A vacancy of Mg next to interstitial H in MgO (space group Fm-3m) (charge +1, spin 1, about Cs symmetry, nucleus: Mg with 6 O at 2.00 to 2.23 Å, 4.81 Å from the atom with the most spin) was studied in PBEsol on HSE06 geometries (remark: HSE06, which gave the structure, may spread the hole too far; the isotropic part lacks core polarization), where its isotropic ²⁵Mg hyperfine coupling a equals 1.33 MHz and its axial ²⁵Mg hyperfine coupling b (A∥ = a + 2b) equals -0.23 MHz.